crystal  symmetry  system  functional  remark  result
ZrO2  P42/nmc  interstitial Ti  G0W0@r²SCAN + r²SCAN relaxation energies  a lower state may be missing; less sure for a partly filled d or f shell; a charge may not be stable; the host's gap may be too narrow; not converged with the cell's size; not checked against measurements  donor level (0/+) above E$_{v}$ 4.29 eV
N_O in amorphous In-Ga oxide (In:Ga = 1:5)  -  site: O, original bonds: O–Ga 1.82 Å, O–Ga 1.85 Å, O–In 2.13 Å  HSE06  a learned potential made the glass; not checked against measurements, and a related check on crystals missed; the RPA puts such levels lower in energy; one site in one model  transition level (−/+) below E$_{c}$ 1.31 eV
Hf$_{0.5}$Zr$_{0.5}$O$_{2}$:Ga (12.5 cat%) in the monoclinic P21/c phase with compensating V_O on 3.12% of sites  -  fully relaxed Hf$_{14}$Zr$_{14}$Ga$_{4}$O$_{62}$ supercell, one special quasi-random structure  r2SCAN  not checked against measurements  E − E_Pca2_1 -49.6 meV per formula unit
pristine α-Al$_{2}$O$_{3}$(0001)  -  ordered monolayer of the phosphonic acid C11H23O3P (R-PO(OH)2 → RPO3H* + H*, R = undec-10-enyl, H* on a surface anion), 1-molecule cell, 2.56 molecules/nm²  rev-vdW-DF2  this kind of calculation missed its lab check; protons moved, so the layer isn't quite the equation's product; includes a rearrangement of the surface  monolayer height, measured from the uncoated surface's highest atom to the molecules' highest atom with H omitted 9.8 angstrom
ZnHf$_{2}$  I4/mmm  r2SCAN-optimized geometry  LAK  -  average carrier speed at the Fermi level 5.04 ×10⁵ m/s
SiH2SiH2 adsorbed on Co/Si-terminated CoSi2(110)  -  -  rev-vdW-DF2  -  shortest Si_ads–Si_surf distance 2.34 angstrom; shortest Si-Co distance (adsorbate Si, surface Co) 2.34 angstrom; shortest H-Co distance (adsorbate H, surface Co) 1.60 angstrom; longest Si-H bond length in the adsorbate 1.74 angstrom; d_Si–Si of the adsorbed species 2.37 angstrom
additional H atom in a-W$_{2}$N  -  average over simulation cells, zero-point energy not included  RPBE on rescaled r²SCAN geometries  not checked against measurements; for H in metallic glasses such barriers are mostly above the measured ones; a learned potential made the glass  activation energy of permeability (per atom, from H$_{2}$ gas) 0.90 eV
amorphous oxide with a metal composition of In:Ga:Zn = 5:1:3  -  O atom (bonded to 2 In and 2 Zn at 1.98 to 2.25 Å), quenched sample no. 2, free of defects  LAK on r²SCAN geometries  such values missed their lab check; a learned potential made the glass; the sign means little, as η is near 1  electric quadrupole coupling constant C_Q of the O-17 nucleus 2.31 MHz
amorphous oxide with a metal composition of In:Ga:Zn = 2:1:2  -  metal atom (of those within 4 Å) whose 1s level changes most at an O vacancy (charge +2)  LAK ΔSCF on r²SCAN geometries  not checked against measurements; a learned potential made the glass; without the cell's charged background, about 0.2 eV higher per unit of positive charge; some sites include a lasting rearrangement of the glass  Zn 2p BE shift vs. the defect-free film's Zn mean (lowest of 5 Zn sites) -1.02 eV; Zn 2p core-level binding energy shift relative to the Zn average in the defect-free film (maximum over 5 sites where the atom is Zn) 0.50 eV
substitutional N at the O site in low-density amorphous InGaZnO$_{4}$ (ρ = 5.24 g/cm³)  -  site: O, original bonds: O–Ga 1.81 Å, O–Ga 1.85 Å, O–Zn 2.01 Å  HISS  a learned potential made the glass; not checked against measurements, and a related check on crystals missed; one site in one model; may include the glass's own relaxation; includes a lasting rearrangement of the glass  transition level (−/+) below E$_{c}$ 1.31 eV; transition level (−/+) above E$_{v}$ 2.07 eV
gaseous MoCl4⁻  -  quartet, anion of: molybdenum tetrachloride  ωB97X-D3(BJ)  -  Mo Hirshfeld charge 0.42 e; partial charge per Cl atom (Hirshfeld) -0.35 e; Hirshfeld spin population on the Mo atom 2.49; Hirshfeld spin population per Cl atom 0.13
hexagonal lanthanum sesquioxide  -  Ti$_{La}$ center, minimum-energy configuration at every charge state  HSE06  not checked against measurements  V$_{rel}$ (q = 0) -3.2 Å3
elementary step CHCHCHC* + * → CHCHC* + CH* on Pt(111)  -  -  harmonic transition-state theory on rev-vdW-DF2  this method missed its lab check on barriers  log10 k$_{fwd}$ (s⁻¹) at 200 °C 1.1; log10 k$_{fwd}$ (s⁻¹) at 300 °C 3.1; log10 k$_{fwd}$ (s⁻¹) at 400 °C 4.5; log10 of the reverse reaction rate per site in s⁻¹ at unit coverages and 300 °C 1.6
third transition state in the aqueous cleavage of the Si-Si bond of Si(AsH2)(SiH3)(OH)-SiH3 (a cluster model of silicon with arsenic) by OH⁻  -  3 further explicit waters, etchant at 1 mol/L, associative path; at this point: H transfer  B3LYP-D4/C-PCM  -  silicon–silicon separation along the bond to the leaving group 4.052 angstrom; imaginary frequency magnitude 1041 cm^-1
IrH(CO)⁻ + CO channel of dissociative attachment to IrH(CO)$_{2}$ in the gas phase  -  -  B2GP-PLYP-D3(BJ)//ωB97X-D3(BJ)  not checked against measurements; includes a large, rough spin-orbit shift  thermochemical reaction threshold ΔE(0 K) 0.10 eV
bare Ru(0001)  -  C atom (bonded to 3 H and N; C-N 1.45 Å; one of 4 alike) of intact adsorbed Sn(NMe2)4, coverage 0.99 per nm²  RPBE ΔSCF on r²SCAN+rVV10 geometries  not checked against measurements; partly dissociated, with a bond stretched by over 18%; at best metastable, as a reacted form is lower  vacuum-referenced C 1s binding-energy shift (using the adsorbate-free surface work function) relative to C bonded to 3 H and N in gaseous Sn(NMe2)4 -1.23 eV
the gas-phase reaction Re(SiH3)(CO)5 → Re(CO)5 + SiH3  -  -  ωB97M(2)//PBE0-D3(BJ)  not checked against measurements  enthalpy of bond dissociation at 298 K 302.1 kJ/mol
t-HfO$_{2}$:Gd (P42/nmc) with 12.5% Gd on the cation sublattice and 3.12% charge-compensating V_O on the O sublattice  -  fully relaxed Hf$_{28}$Gd$_{4}$O$_{62}$ supercell, one special quasi-random structure  HSE06  the same calculation in r2SCAN+rVV10 missed its lab check; the tetragonal cell is distorted, and is tetragonal only on average; the cell is held, and may deform if free  average clamped static dielectric constant 29.3; smallest principal component of the clamped static dielectric tensor 26.3; ε$_{2}$^S (static, ε$_{1}$^S ≤ ε$_{2}$^S ≤ ε$_{3}$^S, principal values) 27.3; highest principal component of the static clamped-strain permittivity 34.2
the reaction AlH2(Cp)* → AlH(Cp)* + H* on Al-terminated Al3Ta(110)  -  -  r²SCAN+rVV10//rev-vdW-DF2  the same calculation in rev-vdW-DF2 missed its lab check; the top lies below the separated reactants or products  transition-state energy relative to the adsorbed reactant 0.78 eV; transition-state energy referenced to the vapor-phase reactant -1.96 eV
amorphous In$_{2}$O$_{3}$ (a-In$_{2}$O$_{3}$)  -  In atom (bonded to 5 O; to 6 O without the defect; 2.26 Å from the defect) at an O vacancy (charge 0; the missing O was bonded to 3 In; nearest metals In at 1.5 Å, In at 2.0 Å, In at 2.3 Å, In at 3.4 Å and In at 3.6 Å)  r2SCAN  such values missed their lab check, which had only other elements; a learned potential made the glass; it may ionize in a larger cell  ¹¹⁵In quadrupolar coupling constant C_Q -177 MHz; electric field gradient asymmetry parameter 0.73
Re$_{2}$Sc$_{5}$C$_{7}$  Cmmm  relaxed using the r2SCAN functional, c the shortest axis and b the longest  LAK  -  ρ₀λ product along a (constant mean free path approximation) 16.1 ×10⁻¹⁶ Ω m²; (ρ₀λ)_b, constant mean free path 141 ×10⁻¹⁶ Ω m²; resistivity–mean free path product for transport along c, constant-λ approximation 24.7 ×10⁻¹⁶ Ω m²; ρ·λ (constant-MFP model, with ρ taken as 3/Tr σ) 27.3 ×10⁻¹⁶ Ω m²
diamond (carbon)  -  V$_{C}$–H$_{i}$ center, net charge -2, electron spin 1/2, roughly Cs local symmetry  HSE06  -  integrated spin density summed over all C sites 0.95 electrons; integrated spin density summed over all H sites 0.04 electrons
a-HfO$_{2}$ (6.7 OH/nm²)  -  HfI4 adsorbed on a full inhibitor layer of butanethiol (bound by BuSH + OH* → C4H9S* + H2O; 3.3 per nm²), 1.19 nm² of surface per supercell  transition-state theory on ωB97M-V//r²SCAN+rVV10  not checked against measurements; one patch of a glass that a learned potential made; with estimated vibrations  Arrhenius activation energy for molecular desorption (250 °C) 1.57 eV; log10 of the first-order rate constant for molecular desorption in s⁻¹ at 150 °C 0.1; log10 of the first-order rate constant for molecular desorption in s⁻¹ at 250 °C 3.7; log10 of the first-order rate constant for molecular desorption in s⁻¹ at 350 °C 6.1
dissociative ionization of gaseous Te(OH)$_{2}$ by electron impact to give Te(OH) + OH⁺ + 2 e⁻  -  -  CCSD(T)//ωB97X-D3(BJ)  not checked against measurements  thermochemical reaction threshold ΔE(0 K) 15.83 eV